DFT results

Compound & Symmetry & Case & Method & Remark & Result \\
\hline
ZnGa3 & No. 123 & ε_[110] = +1.5%, uniaxial & HSE & - & density of states N(E) averaged over approximately E_F ± 0.2 eV 0.331 states/eV per atom; mean Fermi velocity ⟨v_F⟩ 14.36 10⁵ m/s \\
Nb7Co6 μ phase & - & external pressure of 4 GPa & r²SCAN & - & volume change -1.706 % \\
Cs2PbF2Br2Cl2 & No. 69 & - & LC-ωPBE & - & computed E_g 7.8 eV \\
MnFePt2Ni4 & No. 25 & (001)-plane biaxial strain: +1.6%, cell clamped out of plane & GGA-PBEsol & - & density of states N(E) averaged over approximately E_F ± 0.2 eV 0.811 states/eV per atom; spin polarization near the Fermi level -25.69 %; highest spin moment of any atom 3.431 μB; mean in-plane normal stress in the tension-positive convention 7.121 GPa \\
SbAs3Te6 & P21/m & +3.6% biaxial strain in the (001) plane, other dimensions held & HSE & - & computed E_g^dir 0.810 eV; total energy per atom referenced to zero strain 13.51 meV/atom; mean in-plane normal stress in the tension-positive convention 1.730 GPa \\
BaLi4Sb2 & R-3m & +6.75% shear strain between [0001] and [11-20] & PBEsol+D3(BJ) & - & total energy per atom referenced to zero strain 6.218 meV/atom; tangential stress 1.376 GPa \\
TiNi5As & No. 123 & - & SevenNet-0 (machine-learned potential) & - & heat of formation -0.4 eV/atom \\
MoP2 & C2/m & +2.4% uniaxial strain along [001], other dimensions held & r²SCAN & - & mean NN distance 2.403 Å; shortest Mo–neighbor distance in the first coordination shell 2.490 Å; longest Mo–neighbour distance in the first coordination sphere 3.170 Å \\
C6H6IP & P21/m & -2.4% uniaxial strain along [010] & r2SCAN+D3(BJ) & - & direction-averaged hole mass m_h (harmonic mean) 2.812 m_e; total energy per atom referenced to zero strain 0.367 meV/atom; longitudinal stress in uniaxial tension (+) or compression (−) -0.405 GPa \\
Zr3MoC4 & No. 166 & - & GGA-PBEsol & - & mean atomic volume 12 Å^3/atom \\
Ag3Ni3Al & No. 160 & - & EAM (force field) & - & lowest optical phonon frequency at Γ (imaginary shown as negative) 37.84 cm-1 \\
Hf5Sb4 & I4/m & - & BEEF-vdW & - & density of states N(E) averaged over approximately E_F ± 0.2 eV 0.971 states/eV per atom \\
Y3AlTe6 & No. 148 & external pressure of 1 GPa & GGA-PBEsol & - & mean atomic volume 30 Å^3/atom \\
C10H10FeN4O10 & No. 2 & external pressure of 1.5 GPa & rev-vdW-DF2+SOC & - & highest spin moment of any atom 3.571 μB; maximum absolute local orbital moment 0.157 μB \\
C4H10Se & P1 & - & MS-PBEl & doubtful: it includes the strain energy of another functional's geometry & heat of formation -0.1 eV/atom \\
Ga2Al4P3Sb3 & No. 115 & -2.4% (001) biaxial strain & r²SCAN & - & CBM effective mass 0.28 m_e \\